r2SCAN gives the H-decorated V_O near the interface between amorphous Al2O3 and the (-201) face of β-Ga2O3 (3.3 Å into the β-Ga2O3 from interface 1) (remark: one site in one model; not checked against measurements) a binding energy (positive if bound) relative to interstitial H 4.3 Å into the β-Ga2O3 (Fermi level at mid-gap of β-Ga2O3) of -0.09 eV and a binding energy (positive if bound) relative to interstitial H 4.3 Å into the β-Ga2O3 (Fermi level at the CBM of β-Ga2O3) of 1.15 eV.